Calculated properties

formula  symmetry  system  functional  result
CaMgCd$_2$Cl$_8$  P2/m  shear strain of +2.25% between the [010] and [100] directions  optB88-vdW  electron band mass 0.45 mₑ
GeSn$_3$S$_5$Se$_3$  Pm  -  r²SCAN  calculated energy band gap 0.71 eV